DFT results

## wurtz-stannite CdAg2GeS4
r2SCAN meta-GGA results
shear modulus: 16 GPa
Young's modulus: 43 GPa